compound & space group & system & method & remark & result \\
\hline
the reaction Mo((CH3)3CNH2)((CH3)3CN)(NH)* → Mo((CH3)3CN)(NH)* + (CH3)3CNH2* on Mo/N-terminated β-Mo2N(001) & - & - & rev-vdW-DF2 & - & Mo-N distance in the transition state (breaking bond) 3.16 Å; magnitude of the transition state's imaginary frequency (rigid slab) 83 cm-1; net Bader charge on the adsorbate in the transition state -0.81 e; zero-point correction to the forward barrier -0.10 eV \\
wurtzite GaN & P63mc & P on N's site next to interstitial Be, charge +1, spin 1/2, about Cs symmetry, nucleus: Ga with 4 N at 1.94 to 2.09 Å and 1 Be at 2.40 Å, 2.4 Å from the atom with the most spin, mean of 2 alike & HSE06 & this charge is never the stable one & quadrupole coupling eQVzz/h of ⁶⁹Ga 30.4 MHz; field-gradient asymmetry η 0.17; net spin on the atom (in its Voronoi cell) 0.052 electrons; net s spin on the atom (in its PAW sphere) 0.001 electrons; net p spin on the atom (in its PAW sphere) 0.013 electrons; net d spin on the atom (in its PAW sphere) 0.017 electrons \\
F-terminated m-ZrO2(-111) (18.0 F nm⁻²) & - & reaction Zr(acnac)* + 3 F* → Zr vacancy + ZrF3(acnac)(g) (acnac = 4-iminopent-2-en-2-olate) at a top Zr atom (originally bonded to 6 F; already out on the surface, 6.4 Å from its lattice site), with surface reconstruction, 1.33 nm² surface cell & RPBE//r²SCAN+rVV10 & not checked against measurements; includes a rearrangement of the surface; the surface has many rebuilt forms, and lower ones may exist; the surface is metastable, as it has a lower form & desorption energy of the etch product 0.49 eV \\
a-InGaZnO4 obtained at a quenching rate of 270 K ps⁻¹ & - & In atom (with a share of the trapped electrons; neighbours O at 2.16, 2.22, 2.23 and 2.34 Å; nearest metal Zn at 2.61 Å; 1.88 Å from the defect) at an O vacancy with one H 3.6 Å away (charge -1; as H on metal; the missing O was bonded to 2 In and 1 Ga; the metals nearest to the vacant site are Zn at 1.5 Å, In at 1.9 Å, Zn at 2.1 Å, Zn at 2.6 Å and Ga at 3.0 Å) & r²SCAN & not checked against measurements; a learned potential made the glass; metals trap two of the electrons, and in HSE06 such forms are almost never as stable as charge +1; includes a lasting rearrangement of the glass; without the cell's charged background, about 0.2 eV higher per unit of positive charge; with the core hole its sign may differ & initial-state In 1s binding-energy shift (relative to its element's mean in the defect-free film) 0.40 eV; initial-state In 1s binding-energy shift (relative to the same atom without the defect) 0.34 eV \\
product complex of the gas-phase abstraction Al(CH3CH(CH3)O)(CH3)2 + O → Al(CH3CH(CH2)O)(CH3)2 + OH & - & on the triplet surface & ωB97X-D3(BJ) & - & C-H distance (bond that the reaction breaks) 2.79 Å; C-H Mayer bond order (bond that the reaction breaks) 0.02; O-H distance (bond that the reaction forms) 0.96 Å; O-H Mayer bond order (bond that the reaction forms) 0.93 \\
Sb2Te3 & R-3m & tetradymite structure, in shear on (0001) along [2-1-10], other stresses relaxed & r²SCAN+rVV10 & - & stiffness of the softest long-wavelength acoustic wave (at 4.4% shear strain) 2.8 GPa \\
α-cristobalite SiO2(101) with 4.9 single silanols per nm² & - & band of the O-H stretch of weakly hydrogen-bonded OH bonded to Si (the higher in wavenumber of 2 such; one mode per cell) at the reacting site before the step Hf-O-H* + AlMe3 → Hf-O-AlMe2* + CH4 (earlier: HfCl4 binds at O-H and loses Cl as HCl, then H2O replaces the grafted group's Cl with OH, releasing HCl (three times)), 1.6 nm² cell & rev-vdW-DF2 & such values missed their lab check in r2SCAN+rVV10 & harmonic wavenumber 3637 cm-1 \\
trigonal yttrium oxide fluoride & - & Ca-on-Y substitution & DD-RSH-CAM & the carriers may be the host's own; a charge may not be stable; the host's gap may be too wide; this method missed its lab check & transition level above valence band (+2/+1) 2.33 eV; transition level below conduction band (+2/+1) 6.20 eV \\
amorphous 2:3:1 indium-gallium-zinc oxide & - & In atom (with a share of the trapped electrons; neighbours O at 2.18, 2.19, 2.23 and 2.24 Å; nearest metal Ga at 2.69 Å; 3.87 Å from the defect) at an O vacancy holding one H (charge -1; as H on metal; the missing O was bonded to 1 In, 1 Ga and 2 Zn; nearest metals Zn at 1.8 Å, Zn at 1.9 Å, Ga at 2.1 Å, In at 2.4 Å and In at 3.4 Å) & r²SCAN ΔSCF & not checked against measurements; a learned potential made the glass; metals trap two of the electrons, and in HSE06 such forms are almost never as stable as charge +1; without the cell's charged background, about 0.2 eV higher per unit of positive charge & core-level In 3d binding-energy shift (relative to its element's mean in the defect-free film) -0.62 eV \\
zinc-blende GaAs & F-43m & Si on As's site next to Si on As's site, charge 0 & r²SCAN & the ground state's spin is unsure & Bader charge of Ga (one atom 1.5 Å from the defect's centre) 0.37 e; Bader charge of Ga (mean over 4 atoms 3.1 Å from the defect's centre) 0.49 e; Bader charge of As (mean over 3 atoms 3.5 Å from the defect's centre) -0.66 e; Bader charge of Ga (mean over 2 atoms 4.2 Å from the defect's centre) 0.50 e; Bader charge of As (mean over 2 atoms 4.5 Å from the defect's centre) -0.66 e; Bader charge of As (one atom 5.3 Å from the defect's centre) -0.65 e \\
a-Ni72Al18C10 & - & melt-quenched, FM starting moments, ions held fixed, spin-resolved conductivities summed & PBEsol + Kubo-Greenwood & this method missed its lab check on glasses; spin mixing could raise it; some light atoms bonded to each other; a learned potential made the glass & residual resistivity 94.6 μΩ cm \\
reaction Al(CH3)(Cp)* → Al(Cp)* + CH3* on Al-terminated NiAl(100) & - & - & RPBE//rev-vdW-DF2 & this method puts whole depositions too far uphill; an adsorbate's ring lies on the surface, and has nearly left its metal & reaction energy (each species adsorbed separately) -0.24 eV \\
RuOF4* → RuOF3* + F* on Ru(0001) precovered with 13.8 Al/nm² & - & simulation cell of 1.02 nm² in the surface plane & RPBE//rev-vdW-DF2 & an adsorbed state may be short-lived; it may split as it lands; further bonds break past the saddle & activation barrier from the adsorbed reactant 0.25 eV \\
m-zirconium(IV) oxide & - & Ga-on-Zr substitution neighboring F at an interstitial site, charge -1, spin 1/2, about C1 symmetry, nucleus: O with 1 O at 2.07 Å and 3 Zr at 2.22 to 2.27 Å, part of the defect and with the most spin & r²SCAN on HSE06 geometries & this charge is never the stable one; in a test radical the isotropic part was over 25% off the all-electron value & isotropic ¹⁷O hyperfine coupling a -88.4 MHz; axial ¹⁷O hyperfine coupling b (A∥ = a + 2b) -95.3 MHz \\
second intermediate in the aqueous cleavage of the Si-H bond of SiF3-H by water (helped by NH3) & - & 3 further explicit waters, etchant at 1 mol/L, associative path; at this point: adduct & ωB97M-V/SMD//B3LYP-D4 & - & Si-H Wiberg bond order (bond to the leaving group) 0.79; intrinsic atomic orbital charge on the central Si 1.71 e; intrinsic atomic orbital charge on the leaving H -0.29 e \\
dissociation of adsorbed CH3F into adsorbed CH3 and F on Ir(100) & - & - & optB88-vdW//rev-vdW-DF2 & the same calculation in rev-vdW-DF2 missed its lab check & activation barrier from the adsorbed reactant 1.41 eV; energy of the transition state relative to the gas-phase reactant 1.12 eV \\
ZB indium monophosphide & - & O-on-P substitution neighboring an In vacancy defect, q = -1, S = 1/2, approximate Cs symmetry & r²SCAN on HSE06 geometries & - & net spin on all the In atoms 0.03 electrons; net spin on all the O atoms 0.00 electrons; net spin on all the P atoms 0.97 electrons \\
hafnium(IV) silicate & I4_1/amd & Cu-on-Hf substitution, charge -2, spin 1/2, about C2v symmetry, nucleus: Cu with 4 O at 2.06 to 2.11 Å, part of the defect and with the most spin & DD-PBE0 on HSE06 geometries & not checked against measurements & quadrupole coupling eQVzz/h of ⁶³Cu 140 MHz \\
reaction in which H2O2 in water oxidizes the silicon–germanium bond of the SiGe model cluster SiH2(GeH3)-GeH3 & - & c(etchant) = 1 mol dm⁻³, one-step oxidation, no extra explicit water molecules & ωB97M-V/C-PCM//B3LYP-D4 & this method missed its lab check; the change with temperature is unreliable; ωB97M-V's barriers for Ge and SiGe are far above those from measured etch rates & log10 of the Eyring rate per bond in s⁻¹ (80 °C, 1 mol/L of etchant) -13.9 \\
amorphous indium gallium oxide with an atomic In:Ga ratio of 2:1 & - & In atom (bonded to 6 O at 2.09 to 2.32 Å), quenched structure 5, no defects & r²SCAN with semicore states & such values missed their lab check, which had only other elements; a learned potential made the glass; the sign means little, as η is near 1 & quadrupole coupling C_Q of ¹¹⁵In -201 MHz \\
amorphous 2:1:2 indium-gallium-zinc oxide & - & Zn atom (bonded to 4 O; 3.53 Å from the defect) at an O vacancy holding one H (charge -1; as H on metal; the missing O was bonded to 1 In, 1 Ga and 1 Zn; nearest metals Ga at 1.5 Å, Zn at 1.9 Å, In at 2.0 Å, Zn at 3.4 Å and Zn at 3.7 Å) & r²SCAN & not checked against measurements; a learned potential made the glass; it may ionize in a larger cell; metals trap two of the electrons, and in HSE06 such forms are almost never as stable as charge +1; without the cell's charged background, about 0.2 eV higher per unit of positive charge; with the core hole its sign may differ & initial-state Zn 1s binding-energy shift (relative to its element's mean in the defect-free film) -0.25 eV; initial-state Zn 1s binding-energy shift (relative to the same atom without the defect) 0.21 eV \\
reaction AlH(CH3)2* → AlH(CH3)* + CH3* on Al-terminated γ-TiAl(110) precovered with 4.4 N(CH3)2 per nm² & - & simulation cell of 1.37 nm² in the surface plane & r²SCAN+rVV10//rev-vdW-DF2 & the same calculation in rev-vdW-DF2 missed its lab check on clean surfaces' barriers; the layer rearranges into a higher form than its reference, and a lower one may exist; only an estimate, as no saddle converged; the slab's lower magnetic state isn't used; further bonds break past the saddle & reverse activation barrier from the separately adsorbed products 1.53 eV; energy of the transition state relative to the gas-phase reactant -0.40 eV \\
bare (110)-oriented Mo & - & band of the symmetric Mo-Si stretch of SiH bonded to four Mo (one mode per cell) at the reacting site before the step SiH2* → SiH* + H* (earlier: SiH4 dissociates at its bond to H, then the fragment gives H to the face), lateral cell size 1.1 nm² & rev-vdW-DF2 & - & mean length of the stretching bonds 2.610 Å \\
the reaction CH3CH2I* → C2H5* + I* on Rh(111) precovered with 1.9 acac per nm² & - & 1.57 nm² cell, acac: acetylacetonate & harmonic transition-state theory on r²SCAN+rVV10//rev-vdW-DF2 & the same calculation in rev-vdW-DF2 missed its lab check on clean surfaces' barriers; any barrier to entering the layer is left out; the slab's lower magnetic state isn't used & log10 of the reaction probability per collision from the gas (300 °C, if the layer doesn't block it) 0.0 \\